Simulation summary

Q: What does LDA give for Sn<sub>2</sub>Cd<sub>2</sub>SSe<sub>2</sub>Te (Pmm2) (superlattice with a 4 + 4 repeat)?
A: The density of states within about 0.4 eV of the Fermi level is 0.152 states/eV per atom.

Q: What does revPBE give for Co<sub>2</sub>Ru<sub>4</sub>WMo (P-6m2) (superlattice with a 1 + 1 repeat)?
A: The density of states within about 0.4 eV of the Fermi level is 1.152 states/eV per atom, the spin polarisation near the Fermi level is -9.15 % and the largest spin moment on one atom is 1.594 μB.

Task: estimate the r²SCAN+rVV10 result for Ni<sub>2</sub>RuPdGe<sub>2</sub>Si<sub>2</sub> (Pm) (superlattice with a 2 + 2 repeat).
Answer: density of states within about 0.4 eV of the Fermi level 0.248 states/eV per atom

Q: What does r2SCAN give for MnFeB<sub>2</sub> (Pmc2<sub>1</sub>)?
A: The density of states within about 0.4 eV of the Fermi level is 0.441 states/eV per atom, the spin polarisation near the Fermi level is -9.06 % and the largest spin moment on one atom is 2.376 μB.

Q: What does PBE give for PdNiGe<sub>2</sub> (Pmn2<sub>1</sub>) (superlattice with a 2 + 2 repeat)?
A: The density of states within about 0.4 eV of the Fermi level is 0.334 states/eV per atom.

Q: What does PW91+SOC give for ordered WSi<sub>0.5</sub>Ge<sub>0.5</sub> (Pmm2)?
A: The density of states within about 0.4 eV of the Fermi level is 0.354 states/eV per atom.

Task: estimate the PBEsol result for ordered NbMo<sub>1.5</sub>W<sub>1.5</sub> (R-3m) (superlattice with a 2 + 2 repeat).
Answer: density of states within about 0.4 eV of the Fermi level 0.464 states/eV per atom

Q: What does PBE give for NbTaPSbS<sub>2</sub> (Pm) (superlattice with a 2 + 2 repeat) (remark: doubtful: the average over energy may be far from the value at the Fermi level itself, and can even change the other way)?
A: The density of states within about 0.4 eV of the Fermi level is 0.388 states/eV per atom.

Task: estimate the r2SCAN result for PdAuSn8 (C222).
Answer: density of states within about 0.4 eV of the Fermi level 0.378 states/eV per atom

Q: What does WC give for NbSb2 (C2/m)?
A: The density of states within about 0.4 eV of the Fermi level is 0.250 states/eV per atom.

Task: estimate the r2SCAN result for TaSeS (R3m) (superlattice with a 2 + 2 repeat).
Answer: density of states within about 0.4 eV of the Fermi level 0.520 states/eV per atom

Q: What does PBE give for InScY (P3m1) (superlattice with a 2 + 2 repeat) (remark: doubtful)?
A: The density of states within about 0.4 eV of the Fermi level is 1.113 states/eV per atom.

Q: What does revTPSS give for NbSiC<sub>2</sub> (P6<sub>3</sub>mc)?
A: The density of states within about 0.4 eV of the Fermi level is 0.388 states/eV per atom.

Task: estimate the LDA result for Bi<sub>2</sub>Sn<sub>2</sub>Ni<sub>3</sub> (Cm).
Answer: density of states within about 0.4 eV of the Fermi level 0.473 states/eV per atom

Task: estimate the vdW-DF result for B2 LiMg (Pm-3m).
Answer: density of states within about 0.4 eV of the Fermi level 0.409 states/eV per atom, shear modulus (Hill average) 18.20 GPa, Young's modulus (Hill average) 44.03 GPa, elastic constant C11 35.37 GPa, elastic constant C12 20.23 GPa and elastic constant C44 32.28 GPa

Task: estimate the LDA result for NiMnInAl (P4mm) (superlattice with a 1 + 1 repeat).
Answer: density of states within about 0.4 eV of the Fermi level 0.543 states/eV per atom, spin polarisation near the Fermi level -13.80 % and largest spin moment on one atom 3.123 μB

Task: estimate the r²SCAN+rVV10 result for ordered Zr<sub>0.5</sub>Ti<sub>0.5</sub>N (C2/m).
Answer: density of states within about 0.4 eV of the Fermi level 0.394 states/eV per atom

Task: estimate the revPBE result for Ti<sub>2</sub>LiO<sub>3</sub> (P-3m1) (remark: doubtful: the average over energy may be far from the value at the Fermi level itself, and can even change the other way).
Answer: density of states within about 0.4 eV of the Fermi level 0.346 states/eV per atom

Q: What does PBE give for CdMgCu<sub>2</sub>Be<sub>8</sub> (P-4m2) (superlattice with a 2 + 2 repeat)?
A: The density of states within about 0.4 eV of the Fermi level is 0.192 states/eV per atom.

Q: What does LAK give for PtZrSi<sub>2</sub> (Pmn2<sub>1</sub>)?
A: The density of states within about 0.4 eV of the Fermi level is 0.308 states/eV per atom.

Task: estimate the rev-vdW-DF2 result for Ta<sub>2</sub>ZrHfSe<sub>8</sub> (P2/m).
Answer: density of states within about 0.4 eV of the Fermi level 0.404 states/eV per atom

Q: What does r2SCAN give for palladium (Fm-3m) (remark: doubtful)?
A: The density of states within about 0.4 eV of the Fermi level is 1.551 states/eV per atom.

Task: estimate the PBE+D3(BJ) result for ZrHfSeSTe<sub>2</sub> (Pm) (superlattice with a 2 + 2 repeat).
Answer: density of states within about 0.4 eV of the Fermi level 0.238 states/eV per atom

Q: What does r2SCAN give for SnZnRu<sub>2</sub> (P4/mmm)?
A: The density of states within about 0.4 eV of the Fermi level is 0.954 states/eV per atom.

Q: What does PBE give for TiHfGe<sub>2</sub>Si<sub>2</sub> (P2) (superlattice with a 2 + 2 repeat)?
A: The density of states within about 0.4 eV of the Fermi level is 0.344 states/eV per atom.

Task: estimate the r2SCAN result for Nb<sub>5</sub>TaN<sub>6</sub> (P-62m).
Answer: density of states within about 0.4 eV of the Fermi level 0.174 states/eV per atom

Task: estimate the PBE result for Ta<sub>2</sub>LaCeSeS (P4mm) (superlattice with a 1 + 1 repeat).
Answer: density of states within about 0.4 eV of the Fermi level 1.497 states/eV per atom and highest zone-centre vibration of the computed cell 261.3 cm⁻¹

Q: What does r2SCAN give for bismuth antimonide (P2/m) (superlattice with a 3 + 3 repeat) (remark: doubtful: differences from other cells or methods may come from unequal k-meshes, smearings or other settings)?
A: The density of states within about 0.4 eV of the Fermi level is 0.157 states/eV per atom.

Q: What does PW91 give for W<sub>2</sub>FeMnSi<sub>4</sub> (Pmm2) (superlattice with a 1 + 1 repeat)?
A: The density of states within about 0.4 eV of the Fermi level is 0.633 states/eV per atom, the spin polarisation near the Fermi level is 0.76 % and the largest spin moment on one atom is 1.162 μB.

Task: estimate the PBE result for B4N2AsP (R3m) (1 + 1 superlattice).
Answer: density of states within about 0.4 eV of the Fermi level 0.055 states/eV per atom

Task: estimate the AM05 result for Ag2Li4BiSb (P4/mmm) (1 + 1 superlattice) (remark: doubtful: the cells may differ in a second way, such as a distortion that only some of them made, so their differences needn't come from the stated change).
Answer: density of states within about 0.4 eV of the Fermi level 0.171 states/eV per atom

Q: What does TPSS give for WMoGe<sub>2</sub>Si<sub>2</sub> (P4mm) (superlattice with a 2 + 2 repeat) (remark: doubtful: the k-mesh, or the interpolation on it, may be too coarse)?
A: The density of states within about 0.4 eV of the Fermi level is 0.178 states/eV per atom.